Computed values

formula; space group; system; functional; remark; result
Mo3Ag; P2/m; -; HSE06; -; "density of states within about 0.2 eV of the Fermi energy 0.521 states/eV per atom; avg. Fermi velocity v_F 4.544 10⁵ m/s"
Sc3AsS2; P-3m1; -; rev-vdW-DF2; -; density of states within about 0.2 eV of the Fermi energy 0.448 states/eV per atom
IrRhZnAl; F-43m; (110) in-plane biaxial strain of -0.8%; LDA (VWN); -; "density of states within about 0.2 eV of the Fermi energy 0.252 states/eV per atom; avg. Fermi velocity v_F 9.042 10⁵ m/s"
Ir2ZnSi; P4/mmm; -; r2SCAN-L; -; density of states within about 0.2 eV of the Fermi energy 0.349 states/eV per atom
Sn2Si3; Imm2; 6 GPa; rMS-RPBEl; -; density of states within about 0.2 eV of the Fermi energy 0.068 states/eV per atom
Ti4RhCu; Cmmm; -; r2SCAN; -; density of states within about 0.2 eV of the Fermi energy 0.504 states/eV per atom
ZrTiAs2; P63mc; -; r2SCAN+D3(BJ); -; density of states within about 0.2 eV of the Fermi energy 0.384 states/eV per atom
TaNiGa; P-62m; -; HSE06; -; density of states within about 0.2 eV of the Fermi energy 0.243 states/eV per atom
Ca4GeAs; P4/mmm; -; LDA; -; density of states within about 0.2 eV of the Fermi energy 0.513 states/eV per atom
Sc2AsTe; P63/mmc; -; WC; -; density of states within about 0.2 eV of the Fermi energy 0.543 states/eV per atom
Mo2CSi; Pmn21; -; HSE06; -; density of states within about 0.2 eV of the Fermi energy 0.429 states/eV per atom
Cu2CdGeSeTe3; Cm; -1.5% biaxial strain in the (001) plane; optB86b-vdW; -; density of states within about 0.2 eV of the Fermi energy 0.054 states/eV per atom
PdCuS2; Pmna; -; PBEsol; -; "density of states within about 0.2 eV of the Fermi energy 0.276 states/eV per atom; Hill-averaged shear modulus G_H 13.18 GPa; Hill-averaged Young's modulus 37.88 GPa; Poisson's ratio ν_H in the Hill approximation 0.437; polycrystalline longitudinal sound velocity 4.654 km/s; S-wave velocity of the polycrystalline material 1.559 km/s"
TiCuB; P-3m1; -; r2SCAN+rVV10; -; density of states within about 0.2 eV of the Fermi energy 0.423 states/eV per atom
Pb7Sn3; C2/m; on the lattice of In7Sn3; HSE06; doubtful; density of states within about 0.2 eV of the Fermi energy 0.400 states/eV per atom
SrNiAuZn; R3m; -; r2SCAN+rVV10; -; "density of states within about 0.2 eV of the Fermi energy 0.422 states/eV per atom; avg. Fermi velocity v_F 5.742 10⁵ m/s"
Pt2InZn; Pmmm; -; MS0; -; density of states within about 0.2 eV of the Fermi energy 0.218 states/eV per atom
Co2NiAl; P4/mmm; ε = -3% along [110], all other strain components zero; HSE03; -; "density of states within about 0.2 eV of the Fermi energy 0.307 states/eV per atom; spin polarization near the Fermi level -2.16 %; maximum local spin moment 1.979 Bohr magnetons; strain-induced change in total energy 13.79 meV atom⁻¹; uniaxial stress (+ tensile, − compressive) -13.07 GPa"
TiCu2; P6/mmm; -; rMS-RPBEl; -; "density of states within about 0.2 eV of the Fermi energy 0.690 states/eV per atom; avg. Fermi velocity v_F 4.082 10⁵ m/s"
TaRhCoZn; I-4m2; 10 GPa; PBEsol; -; "density of states within about 0.2 eV of the Fermi energy 0.356 states/eV per atom; avg. Fermi velocity v_F 5.376 10⁵ m/s"
VAl; Cmcm; -; PBEsol; -; "density of states within about 0.2 eV of the Fermi energy 0.665 states/eV per atom; avg. Fermi velocity v_F 2.868 10⁵ m/s; polarization-averaged intraband plasma energy 3.504 eV; directionally averaged resistivity–mean free path product 14.86 10⁻¹⁶ Ω m²"
CaNi2As2; I4/mmm; -; MS-B86bl; -; density of states within about 0.2 eV of the Fermi energy 0.486 states/eV per atom
TiPd7; Fm-3m; (001)-plane biaxial strain: +3%, cell clamped out of plane; HSE06; -; "density of states within about 0.2 eV of the Fermi energy 0.595 states/eV per atom; strain-induced change in total energy 29.89 meV atom⁻¹; ⟨σ_∥⟩ (tension positive) 9.954 GPa"
TiNbMoZn; P4mm; -2% uniaxial strain along [001]; HSE06; -; "density of states within about 0.2 eV of the Fermi energy 0.620 states/eV per atom; avg. Fermi velocity v_F 3.603 10⁵ m/s; strain-induced change in total energy 3.213 meV atom⁻¹; uniaxial stress (+ tensile, − compressive) -3.506 GPa"